r²SCAN gives K$_{2}$SrBe$_{2}$F$_{8}$ in No. 166 a formation energy from the elements of -3.6 eV atom⁻¹. HSE06 gives Ga(H2PO2)3 in R-3 a computed minimum direct band gap of 7.25 eV. GGA-PBEsol predicts that LiThSb2 in P4/nmm has a minimum eigenvalue of the electron-phonon resistivity tensor ρ$_{e}$-ph at 300 K of 16.04 micro-ohm cm, a ratio of the resistivity along the least conductive direction to that along the most conductive of 4.10, a phonon-limited electrical resistivity at 77 K from the Ziman formula of 3.76 micro-ohm cm, a phonon-limited (1/ρ)(dρ/dT) at T = 300 K of 0.36 % per K, a τ$_{Drude}$(300 K) of 18.9 fs and a PBEsol plasma energy of 3.47 eV. r²SCAN predicts that Zr$_{4}$H$_{5}$ in No. 111 has a net magnetization of 0.0 μB per atom. r²SCAN predicts that Li$_{3}$Sn in No. 225 has a V/N of 18 Å^3/atom. r²SCAN gives Hf$_{2}$TiCS$_{2}$ in No. 166 (remark: the magnetic order is undecided) a net magnetization of 0.0 μB per atom. r²SCAN gives NaAgI$_{2}$ in No. 31 a formation energy from the elements of -0.8 eV atom⁻¹. r²SCAN gives BaNd$_{2}$S$_{4}$ in No. 122 a lattice thermal conductivity along the most conductive direction at 300 K (BTE, r2SCAN) of 1.31 W m-1 K-1, a phonon mean free path at 50% cumulative lattice thermal conductivity at 300 K (BTE, r2SCAN) of 16.7 nm, a κ$_{L}$ (avg., isotopically pure, 300 K, r2SCAN-BTE) of 1.30 W m-1 K-1 and a fractional four-phonon contribution to the inverse lifetime of heat-carrying phonons at 300 K from Boltzmann transport theory at the r2SCAN level of 7 %.